hybrid DFT (HSE06) predicts that SrCaRu4Ga10 (C2/m) has a calculated VBM–CBM gap of 0.00 eV.